Computed values

SevenNet-l3i5 (machine-learned potential) predicts that δ-AuSn (P63/mmc) (+2% uniaxial strain along [1-100]) has an energy relative to the unstrained cell of 1.145 meV/atom and a uniaxial stress, positive in tension of 0.777 GPa.
DFT (r2SCAN) predicts that ordered In₀.₈Al₀.₂P₀.₂As₀.₈ (R3m, no. 160) (-1% axial strain in the [112̄0] direction) has an energy relative to the unstrained cell of 0.736 meV/atom and a uniaxial stress, positive in tension of -0.885 GPa.
DFT (r2SCAN) gives In2Al2PAs3 (R3m) (+3.38% shear strain between [1-100] and [11-20]) an energy relative to the unstrained cell of 3.621 meV/atom and a shear stress of 1.376 GPa.
DFT-PBEsol gives Ba4RhAsBrCl (P2/m) (+2% uniaxial strain along [010], other dimensions held) an energy relative to the unstrained cell of 2.286 meV/atom and a uniaxial stress, positive in tension of 1.049 GPa.
SevenNet-l3i5 (machine-learned potential) gives RbF₂ (I4/mmm, no. 139) (+2% axial strain in the [100] direction) an energy relative to the unstrained cell of 0.790 meV/atom and a uniaxial stress, positive in tension of 0.638 GPa.
SevenNet-0 (machine-learned potential) predicts that PbTi₂SnO₆ (Amm2, no. 38) ((001) plane strained biaxially by +3.6%, remaining dimensions unchanged) has an energy relative to the unstrained cell of 24.82 meV/atom and a mean in-plane stress, positive in tension of 7.149 GPa.
PET-OMat-S (machine-learned potential) gives FePtNi (I4mm, no. 107) ((110) plane strained biaxially by +2.4%, remaining dimensions unchanged) an energy relative to the unstrained cell of 18.05 meV/atom and a mean in-plane stress, positive in tension of 8.844 GPa.
DFT (LDA) predicts that lithium indium ditelluride (P3̄m1, no. 164) (under uniaxial strain of +1.5% in the [112̄0] direction, other dimensions fixed) has an energy relative to the unstrained cell of 1.047 meV/atom and a uniaxial stress, positive in tension of 1.067 GPa.
DFT (r2SCAN) predicts that baddeleyite-type TaNO ((001) plane strained biaxially by +2%, remaining dimensions unchanged) has an energy relative to the unstrained cell of 17.95 meV/atom and a mean in-plane stress, positive in tension of 12.80 GPa.
r2SCAN+D3(BJ)-ATM gives Cs₄Cu₃Ag (Pmm2, no. 25) (under biaxial strain of +2% in the (001) plane) (remark: doubtful) an energy relative to the unstrained cell of 1.991 meV/atom.
DFT-PBEsol gives hexagonal cadmium monosulfide ((112̄0) plane strained biaxially by +1.5%, remaining dimensions unchanged) an energy relative to the unstrained cell of 4.482 meV/atom and a mean in-plane stress, positive in tension of 1.909 GPa.
Stillinger-Weber (force field) predicts that Zn2SeTe (R3m) (+3% biaxial strain in the (0001) plane) has an energy relative to the unstrained cell of 18.68 meV/atom and a mean in-plane stress, positive in tension of 3.583 GPa.
DFT (LDA) predicts that burnt lime (under biaxial strain of -1.6% in the (111) plane) has an energy relative to the unstrained cell of 5.757 meV/atom and a mean in-plane stress, positive in tension of -4.415 GPa.
DFT (r2SCAN) predicts that rhombohedral divanadium trioxide (under biaxial strain of -1% in the (101̄0) plane) (remark: doubtful) has an energy relative to the unstrained cell of -0.148 meV/atom and a mean in-plane stress, positive in tension of -0.926 GPa.
DFT-PBEsol gives CuSi₂P₃ (Imm2, no. 44) (under biaxial strain of -3% in the (100) plane) an energy relative to the unstrained cell of 21.33 meV/atom and a mean in-plane stress, positive in tension of -6.404 GPa.
rVV10 predicts that Ge₂As₂Te₅ (P3̄m1, no. 164) (under biaxial strain of -2.4% in the (101̄0) plane) has an energy relative to the unstrained cell of 8.690 meV/atom and a mean in-plane stress, positive in tension of -2.092 GPa.
r2SCAN+D3(BJ) predicts that CuAlCOCl₄ (P1̄, no. 2) (under uniaxial strain of +1% in the [100] direction, other dimensions fixed) has an energy relative to the unstrained cell of 0.097 meV/atom and a uniaxial stress, positive in tension of 0.168 GPa.
DFT-PBEsol gives ordered Cs₁.₅K₀.₅AuAs₀.₅P₀.₅ (Pm, no. 6) (under biaxial strain of +2% in the (001) plane) an energy relative to the unstrained cell of 1.243 meV/atom and a mean in-plane stress, positive in tension of 0.285 GPa.
DFT-PBEsol gives ordered InP₀.₄As₀.₄Sb₀.₂ (Cm, no. 8) (under uniaxial strain of +1.6% in the [100] direction, other dimensions fixed) an energy relative to the unstrained cell of 2.276 meV/atom and a uniaxial stress, positive in tension of 1.603 GPa.
PET-MAD-S 1.6+D3(BJ) (machine-learned potential) predicts that Y₃CuSnS₇ (P6₃, no. 173) (under biaxial strain of +3% in the (0001) plane) has an energy relative to the unstrained cell of 10.57 meV/atom and a mean in-plane stress, positive in tension of 2.547 GPa.
DFT (r2SCAN) gives baddeleyite-type NbNO ((010) plane strained biaxially by +1.5%, remaining dimensions unchanged) an energy relative to the unstrained cell of 8.305 meV/atom and a mean in-plane stress, positive in tension of 7.975 GPa.
DFT (r2SCAN) predicts that CuAl₃P₂Se₂ (P4̄m2, no. 115) ((001) plane strained biaxially by +2%, remaining dimensions unchanged) has an energy relative to the unstrained cell of 9.227 meV/atom and a mean in-plane stress, positive in tension of 3.362 GPa.
PET-OMAD-S (machine-learned potential) predicts that Tl3VSe4 (I-43m) (+4.5% biaxial strain in the (111) plane, other dimensions held) has an energy relative to the unstrained cell of 16.18 meV/atom and a mean in-plane stress, positive in tension of 1.879 GPa.
DFT (LDA) gives ordered Mg₀.₅Zn₀.₅Te (P4̄m2, no. 115) (+1.2% axial strain in the [001] direction) an energy relative to the unstrained cell of 0.438 meV/atom and a uniaxial stress, positive in tension of 0.411 GPa.
DFT (r2SCAN) gives zinc-blende beryllium monosulfide (under biaxial strain of +2% in the (110) plane) an energy relative to the unstrained cell of 7.915 meV/atom and a mean in-plane stress, positive in tension of 4.272 GPa.
MACE-MPA-0 (machine-learned potential) gives InB₄NAs₄ (R3m, no. 160) ((101̄0) plane strained biaxially by +2.4%, remaining dimensions unchanged) an energy relative to the unstrained cell of 13.50 meV/atom and a mean in-plane stress, positive in tension of 5.793 GPa.
DFT-PBEsol predicts that LuTaS₄ (C2/c, no. 15) (+1% axial strain in the [001] direction) has an energy relative to the unstrained cell of 0.816 meV/atom and a uniaxial stress, positive in tension of 1.295 GPa.
hybrid DFT (HSE06) gives NiPtCu₈ (P4/m, no. 83) (under biaxial strain of -0.8% in the (001) plane) an energy relative to the unstrained cell of 0.869 meV/atom and a mean in-plane stress, positive in tension of -1.279 GPa.
PET-MAD-S 1.6 (machine-learned potential) predicts that Cu4Zr2Se3S3 (Cm) (-3% biaxial strain in the (001) plane) has an energy relative to the unstrained cell of 12.65 meV/atom and a mean in-plane stress, positive in tension of -3.473 GPa.
DFT (r2SCAN) predicts that RuAsP (Pmn2₁, no. 31) (under biaxial strain of +1% in the (001) plane) has an energy relative to the unstrained cell of 3.898 meV/atom and a mean in-plane stress, positive in tension of 4.053 GPa.
DFT-PBEsol gives rock-salt stannous telluride (Fm3̄m, no. 225) (under biaxial strain of +1% in the (111) plane) an energy relative to the unstrained cell of 1.162 meV/atom and a mean in-plane stress, positive in tension of 0.680 GPa.
MACE-MPA-0 (machine-learned potential) gives cubic calcium zirconium hexafluoride (Fm3̄m, no. 225) (under biaxial strain of +2.4% in the (001) plane) an energy relative to the unstrained cell of 9.045 meV/atom and a mean in-plane stress, positive in tension of 2.781 GPa.